The C-Mg pair (Cᵢ–Mg_Si) in 4H-silicon carbide (most stable geometry for each charge state) was studied in r2SCAN (remark: not checked against measurements), where its relaxation volume for q = -1, EF at the VBM equals 17.8 Å^3, its relaxation volume of the defect with charge -1, electron chemical potential at the CBM equals 17.4 Å^3, its slope of defect formation energy vs. (001) biaxial tensile strain, charge state -1, Fermi level at VBM equals -491 meV/%, its strain derivative of the defect formation energy for uniaxial stress along [100] (tensile strain positive), charge state -1, EF at the VBM, minimum over defect orientations equals -342 meV/% and its formation energy change per unit tensile strain under [100] uniaxial stress, highest value over orientations, q = -1, EF at the valence band maximum equals -124 meV/%.
The Mg-Ge pair (Mg_Al–Ge_Al) in alpha-alumina (most stable geometry for each charge state) was studied in HSEsol (remark: the pair may not be bound; not checked against measurements), where its relaxation volume for q = -2, EF at the VBM equals 16.7 Å^3, its relaxation volume of the defect with charge -2, electron chemical potential at the CBM equals 0.8 Å^3, its slope of defect formation energy vs. (001) biaxial tensile strain, charge state -2, Fermi level at VBM equals -704 meV/%, its strain derivative of the defect formation energy for uniaxial stress along [100] (tensile strain positive), charge state -2, EF at the VBM, minimum over defect orientations equals -272 meV/% and its formation energy change per unit tensile strain under [100] uniaxial stress, highest value over orientations, q = -2, EF at the valence band maximum equals -232 meV/%.
The Mg-In pair (Mg_Hf–In_Hf) in m-hafnium oxide (most stable geometry for each charge state) was studied in DD-r²SCAN (remark: the pair may not be bound; not checked against measurements), where its relaxation volume for q = -3, EF at the VBM equals 8.2 Å^3, its relaxation volume of the defect with charge -3, electron chemical potential at the CBM equals 4.5 Å^3, its slope of defect formation energy vs. (001) biaxial tensile strain, charge state -3, Fermi level at VBM equals -130 meV/% and its strain coefficient of the formation energy for uniaxial stress along [100], tension positive, charge state q = -3, EF = VBM equals -164 meV/%.
The Li-C pair (Liᵢ–C_Si) in quartz (silica) (space group No. 154) (most stable geometry for each charge state) was studied in r2SCAN (remark: not checked against measurements), where its relaxation volume for q = -1, EF at the VBM equals 24.0 Å^3, its relaxation volume of the defect with charge -1, electron chemical potential at the CBM equals 9.1 Å^3, its slope of defect formation energy vs. (001) biaxial tensile strain, charge state -1, Fermi level at VBM equals -186 meV/%, its strain derivative of the defect formation energy for uniaxial stress along [100] (tensile strain positive), charge state -1, EF at the VBM, minimum over defect orientations equals -101 meV/% and its formation energy change per unit tensile strain under [100] uniaxial stress, highest value over orientations, q = -1, EF at the valence band maximum equals -40 meV/%.
Within HSE06, Au on Si's site next to C on Si's site in diamond cubic Si (space group Fd-3m) (in its lowest form at each charge) is found to have a relaxation volume for q = +1, EF at the VBM of -22.0 Å^3, a relaxation volume of the defect with charge +1, electron chemical potential at the CBM of -24.8 Å^3, a slope of defect formation energy vs. (001) biaxial tensile strain, charge state +1, Fermi level at VBM of 169 meV/%, a strain derivative of the defect formation energy for uniaxial stress along [110] (tensile strain positive), charge state +1, EF at the VBM, minimum over defect orientations of 5 meV/% and a formation energy change per unit tensile strain under [110] uniaxial stress, highest value over orientations, q = +1, EF at the valence band maximum of 153 meV/%.
Within r2SCAN, the F-F pair (F_O–F_O) in α-quartz germanium dioxide (space group No. 152) (most stable geometry for each charge state) (remark: the pair may not be bound; not checked against measurements) is found to have a relaxation volume for q = -2, EF at the VBM of 3.1 Å^3, a relaxation volume of the defect with charge -2, electron chemical potential at the CBM of -10.3 Å^3, a slope of defect formation energy vs. (001) biaxial tensile strain, charge state -2, Fermi level at VBM of -77 meV/%, a strain derivative of the defect formation energy for uniaxial stress along [100] (tensile strain positive), charge state -2, EF at the VBM, minimum over defect orientations of -33 meV/% and a formation energy change per unit tensile strain under [100] uniaxial stress, highest value over orientations, q = -2, EF at the valence band maximum of -20 meV/%.
Nb incorporated on the In sublattice (Nb_In) in ZB indium phosphide (most stable geometry for each charge state) was studied in r2SCAN, where its relaxation volume for q = +1, EF at the VBM equals -2.4 Å^3, its relaxation volume of the defect with charge +1, electron chemical potential at the CBM equals 11.3 Å^3, its lower bound over defect orientations of the formation energy change per unit tensile biaxial strain in the (001) plane, charge +1, Fermi level at VBM equals 4 meV/%, its upper bound over defect orientations of the formation energy change per unit tensile biaxial strain in the (001) plane, charge +1, Fermi level at VBM equals 21 meV/%, its strain derivative of the defect formation energy for uniaxial stress along [110] (tensile strain positive), charge state +1, EF at the VBM, minimum over defect orientations equals 2 meV/% and its formation energy change per unit tensile strain under [110] uniaxial stress, highest value over orientations, q = +1, EF at the valence band maximum equals 11 meV/%.
An interstitial Ti atom (Tiᵢ) in zircon-type hafnium silicate (in the most stable geometry along its diffusion pathway) was studied in PBEsol (remark: depends on the cell's size; a rival form or path lies close; not checked against measurements), where its relaxation volume for q = +4, EF at the VBM equals 14.4 Å^3 and its relaxation volume of the defect with charge +4, electron chemical potential at the CBM equals 29.0 Å^3.